DFT results

LAK on r²SCAN geometries run on amorphous InGaZnO4, In atom (neighbours O at 2.01, 2.07, 2.09 and 2.17 Å; nearest metal Ga at 3.34 Å; 3.97 Å from the defect) at interstitial H (charge 0; as H on metal; nearest metals Zn at 1.8 Å, Zn at 2.7 Å, Ga at 3.0 Å, Ga at 3.3 Å and Ga at 3.3 Å) (remark: a learned potential made the glass; the isotropic part lacks core polarization; this form is never the stable one in HSE06) finished: a_iso(¹¹⁵In) = -13.5 MHz, smallest-magnitude eigenvalue of the In-115 hyperfine matrix = -11.8 MHz, intermediate-magnitude principal value of the ¹¹⁵In hyperfine tensor = -14.1 MHz, principal value of A(¹¹⁵In) with the largest magnitude = -14.5 MHz
LAK on r²SCAN geometries run on In-Ga-Zn oxide (amorphous, 2:1:1 metal atomic ratio), In atom (neighbours O at 2.12, 2.16, 2.17 and 2.26 Å; nearest metal In at 3.16 Å; 1.87 Å from the defect) with the most spin in its sphere at an O vacancy (charge +1; the missing O was bonded to 2 In and 1 Ga; nearest metals In at 1.9 Å, Ga at 2.2 Å, In at 2.2 Å, Zn at 3.8 Å and In at 3.9 Å) (remark: not checked against measurements; a learned potential made the glass; the isotropic part lacks core polarization; this form is never the stable one in HSE06) finished: a_iso(¹¹⁵In) = 3539 MHz, smallest-magnitude eigenvalue of the In-115 hyperfine matrix = 3435 MHz, intermediate-magnitude principal value of the ¹¹⁵In hyperfine tensor = 3440 MHz, principal value of A(¹¹⁵In) with the largest magnitude = 3742 MHz